1. intermetallic CaPt3Ga2 in P6/mmm: DFT (r2SCAN) shear modulus 74 GPa, Young's modulus 191 GPa
2. KGeON in Pca2_1: DFT (r2SCAN) formation energy -1.17 eV per atom
3. MgZnSn2O6 in R3: hybrid DFT (HSE06) calculated band gap 3.59 eV
4. Ho2MgO4 (holmium magnesium oxide) in Fd-3m, ion: Cu, by: interstitial, directions: 1: r2SCAN (on a learned potential's structures, which DFT didn't relax again where its forces were small, with any size correction from that potential's own relaxations) migration barrier for interstitial Cu along the easiest path 0.42 eV
5. HfSn7O16 (hafnium tin oxide) in Immm: r2SCANh density 7.27 g/cm³, energy above competing phases 13 meV/atom
6. Bi4Ta2O11 (bismuth tantalum oxide) in P-1, (100) facet: DFT (r2SCAN) surface energy 0.55 J/m²
7. intermetallic SmMgAu in P-62m: DFT (r2SCAN) (remark: 4f moments left out) net magnetic moment 0.00 μB per atom
8. Cd4ZnTe5 in R3m, (11-20) surface: DFT (r2SCAN) surface energy 0.26 J/m²
9. NiGe2 (nickel digermanide) in Cmce: DFT (r2SCAN) density 7.62 g/cm³, energy above competing phases 89 meV/atom, cohesive energy 4.22 eV/atom, states at Fermi level 0.37 per eV per atom
10. ZrTi12Sn3O32 (zirconium titanium tin oxide) in C2: r2SCANh volume 10.6 Å³ per atom
11. BiNbO4 in I41/a: G0W0@r2SCAN (with r2SCAN's spin-orbit coupling added) calculated least direct gap by G0W0 with spin-orbit coupling 4.23 eV, calculated excess of the least direct gap over the band gap by G0W0 with spin-orbit coupling 0.23 eV
12. half-Heusler YbNiBi: r2SCAN+rVV10 largest atomic moment 0.37 μB, magnetisation 0.00 T, size of the spin polarisation at Fermi level 0.00 %, lead of parallel spins over the best other order -6 meV per magnetic atom
13. Bi24V2O41 (bismuth vanadium oxide) in P222, F_O: the study of a defect (r2SCAN, against HSE06's band edges) defect's formation energy in mid-gap, under the growth that favours it 0.42 eV
14. MnGeN2 in Pna21, interstitial Ni: DFT (r2SCAN) (remark: with the framework broken) binding energy of one added Ni atom -3.39 eV
15. Nb4W2Mo3 in P-3m1: DFT (r2SCAN) volume 16.6 Å³ per atom
16. Pd5InAs (palladium indium arsenide) in P4/mmm: DFT (PBEsol) formation energy -0.51 eV per atom